First-principles data

Calculations on TiMoN2 (titanium molybdenum nitride) (#187) with PBE yield a DOS within ~0.2 eV of EF of 0.446 states/eV per atom and an average vF of 4.178 10⁵ m/s.
Calculations on CuPt-type GaAs0.5Sb0.5 (under biaxial strain of -2.25% in the (0001) plane) with PBEsol (remark: doubtful: the average over energy may be far from the value at the Fermi level itself, and can even change the other way) yield a DOS within ~0.2 eV of EF of 0.028 states/eV per atom.